Calculated properties

[WC] Cs₂CaO₂ in P3̄m1 (remark: without LO-TO splitting): maximum zone-center phonon frequency (no LO-TO splitting) = 407 cm⁻¹
[HSE06 hybrid DFT] CdCoSnSe₄ in I4̄ (remark: not the ground state): direction-averaged hole mass mh (harmonic mean) = 0.354 mₑ, highest spin moment of any atom = 2.599 μB
[GGA-PBEsol] NaAuBaTeSe in P2, -2.4% axial strain in the [010] direction: elastic strain energy = 1.110 meV/atom, uniaxial stress σ (positive in tension) = -0.465 GPa
[HSE06+D3(BJ)] Nb₃S₂ in I4/mmm (remark: doubtful: this method may have relaxed the cell to another structure than the given one): lowest zone-centre optic mode frequency (negative when imaginary) = 104.1 cm⁻¹
[r2SCAN meta-GGA] LaYV₂O₈ in I4̄m2: ΔEf = -3.32 eV per atom
[MACE-MPA-0 (machine-learned potential)] Ti₄PtAg in P4/mmm: elastic constant C44 = 93.99 GPa, Poisson's ratio (Voigt–Reuss–Hill average) = 0.335, speed of sound (longitudinal, polycrystalline) = 5.040 km s⁻¹, polycrystalline shear wave velocity = 2.513 km s⁻¹, Debye temperature ΘD from the average sound velocity = 328.8 K
[BEEF-vdW] La₃ZnIn₂ in P4/mmm: atomic volume = 30.0 A^3/atom
[HSE06 hybrid DFT] Li₂TiF₆ in P3̄1m, [0001]–[11̄00] shear strain: +1.12%: theoretical band-gap energy = 6.88 eV
[SevenNet-l3i5 (machine-learned potential)] Pb₂CdS₂Se in Cm (remark: without LO-TO splitting): maximum zone-center phonon frequency (no LO-TO splitting) = 231 cm⁻¹
[HISS] In₂Ga₂BAs₅ in I4̄m2, +4.5% axial strain in the [110] direction: atomic volume = 22.9 A^3/atom
[GGA-PBEsol] Sr₂Cu₃AgTe₄ in C222: atomic volume = 24.2 A^3/atom
[DFT-LDA] Ge9Si in I-4: CBM effective mass = 0.12 mₑ